{"compound": "Ba2GeTeSe5", "space_group": "Cmc2_1", "method": "r2SCAN+rVV10", "average Bader volume per Ba atom [Å³]": 27.2, "average Bader volume per Ge atom [Å³]": 18.2, "average Bader volume per Te atom [Å³]": 28.1, "average Bader volume per Se atom [Å³]": 33.8}
{"compound": "Ni2PtSi", "space_group": "Fmmm", "method": "DFT-r2SCAN", "average Bader volume per Ni atom [Å³]": 10.4, "average Bader volume per Pt atom [Å³]": 17.1, "average Bader volume per Si atom [Å³]": 9.8}
{"compound": "Ca8InGa2", "space_group": "Immm", "method": "DFT-r2SCAN", "average Bader volume per Ca atom [Å³]": 18.8, "average Bader volume per In atom [Å³]": 66.8, "average Bader volume per Ga atom [Å³]": 61.5}
{"compound": "RaMgGe", "space_group": "P4/nmm", "method": "DFT-r2SCAN", "average Bader volume per Ra atom [Å³]": 36.0, "average Bader volume per Mg atom [Å³]": 8.0, "average Bader volume per Ge atom [Å³]": 47.5}
{"compound": "MgRh3Al2", "space_group": "P-3m1", "method": "DFT-r2SCAN", "average Bader volume per Mg atom [Å³]": 4.7, "average Bader volume per Rh atom [Å³]": 21.8, "average Bader volume per Al atom [Å³]": 5.6}
{"compound": "Sr2NiRh3As4", "space_group": "P-4m2", "method": "DFT-r2SCAN", "average Bader volume per Sr atom [Å³]": 17.4, "average Bader volume per Ni atom [Å³]": 14.6, "average Bader volume per Rh atom [Å³]": 19.4, "average Bader volume per As atom [Å³]": 19.6}
{"compound": "LaMnC", "space_group": "P-1", "method": "DFT-r2SCAN", "average Bader volume per La atom [Å³]": 24.1, "average Bader volume per Mn atom [Å³]": 15.9, "average Bader volume per C atom [Å³]": 14.1}
{"compound": "InGa", "space_group": "Pmmm", "method": "DFT-r2SCAN", "average Bader volume per In atom [Å³]": 23.2, "average Bader volume per Ga atom [Å³]": 21.1}